{"formula": "Sb in place of one Mo atom 0.7 Å below the Mo(111) surface", "case": "Sb relaxes off the site", "xc": "BEEF-vdW on rescaled rev-vdW-DF2 geometries", "remark": "the same calculation in rev-vdW-DF2 missed its lab check on pure metals", "substitutional impurity formation energy (μ_Sb set by gaseous SbH3 minus 3/2 H2, μ_Mo by bulk solid Mo) [eV]": -2.00, "energy change on moving the impurity to this site from an equivalent site 5.2 Å below the surface [eV]": -1.77}
{"formula": "Sn_Si in the outermost plane of the mixed Si/Ti-terminated C54-TiSi2(131) surface", "case": "unit cell with a < b < c", "xc": "BEEF-vdW on rescaled rev-vdW-DF2 geometries", "remark": "the same calculation in rev-vdW-DF2 missed its lab check on pure metals", "E_f(Sn_Si) with μ_Sn from solid α-Sn and μ_Si from solid Si [eV]": -0.06, "energy change on moving the impurity to this site from an equivalent site 4.6 Å below the surface [eV]": -1.58}
{"formula": "Si/Ti-terminated Ti5Si3(0001) with one Si atom 2.6 Å below the surface replaced by Mg", "xc": "BEEF-vdW on rescaled rev-vdW-DF2 geometries", "remark": "the same calculation in rev-vdW-DF2 missed its lab check on pure metals; run without spin, though it may be magnetic", "substitution energy of Mg for Si relative to bulk Mg and bulk Si [eV]": 3.24}
{"formula": "Sc substituting for one Si atom in the outermost atomic layer of Si-terminated ZrSi2(021)", "case": "lattice constants c < a < b", "xc": "r2SCAN+rVV10 on rescaled rev-vdW-DF2 geometries", "remark": "the same calculation in rev-vdW-DF2 missed its lab check on pure metals", "substitution energy of Sc for Si relative to bulk Sc and bulk Si [eV]": 0.66, "energy change on moving the impurity to this site from an equivalent site 5.6 Å below the surface [eV]": -0.56}
{"formula": "Ta-site Zn in amorphous Ta40W35Si25", "case": "average over sites", "xc": "PBEsol on r2SCAN geometries", "remark": "not checked against measurements; a learned potential made the glass; only 2 sites gave a value", "E_sub (vs. bulk Zn and bulk Ta) [eV]": 1.03}
{"formula": "substitutional Ir at a lattice site 4.5 Å below the stepped Rh(211) surface", "xc": "BEEF-vdW on rescaled rev-vdW-DF2 geometries", "remark": "the same calculation in rev-vdW-DF2 missed its lab check on pure metals", "substitution energy of Ir for Rh relative to bulk Ir and bulk Rh [eV]": -0.06}
{"formula": "Pd-doped Cu(100) (one substitutional dopant, site 5.4 Å below the surface)", "xc": "r2SCAN+rVV10 on rescaled rev-vdW-DF2 geometries", "remark": "the same calculation in rev-vdW-DF2 missed its lab check on pure metals", "substitution energy of Pd for Cu relative to bulk Pd and bulk Cu [eV]": -0.37}
{"formula": "Ti-site Pt in amorphous Ru50Ti50", "case": "average over sites", "xc": "r2SCAN meta-GGA", "remark": "not checked against measurements; a learned potential made the glass; only 1 site gave a value", "E_sub (vs. bulk Pt and bulk Ti) [eV]": -0.05}
{"formula": "H-doped Al(111) (one substitutional dopant, site 2.4 Å below the surface)", "case": "H against the vacancy wall, formation of the vacancy counted", "xc": "rev-vdW-DF2", "remark": "this method missed its lab check on pure metals", "defect formation energy of substitutional H at Al site, referenced to gaseous ½ H2 and elemental solid Al [eV]": 0.95, "energy change on moving the impurity to this site from an equivalent site 4.7 Å below the surface [eV]": 0.05}
{"formula": "Nb-doped Ru(10-10) (one substitutional dopant, site 4.6 Å below the surface)", "xc": "r2SCAN+rVV10 on rescaled rev-vdW-DF2 geometries", "remark": "the same calculation in rev-vdW-DF2 missed its lab check on pure metals", "substitution energy of Nb for Ru relative to bulk Nb and bulk Ru [eV]": -0.64}
{"formula": "W-site K in amorphous W4N", "case": "average over sites", "xc": "PBEsol on r2SCAN geometries", "remark": "not checked against measurements; a learned potential made the glass", "E_sub (vs. bulk K and bulk W) [eV]": 5.70}
{"formula": "substitutional Ni at the Ti site 3.1 Å below the Si/Ti-terminated TiSi(210) surface", "case": "axes labelled so that b < c < a", "xc": "r2SCAN+rVV10 on rescaled rev-vdW-DF2 geometries", "remark": "the same calculation in rev-vdW-DF2 missed its lab check on pure metals", "energy change on replacing one Ti with Ni (solid Ti and ferromagnetic solid Ni reservoirs) [eV]": 2.38, "energy change on moving the impurity to this site from an equivalent site 5.1 Å below the surface [eV]": -0.04}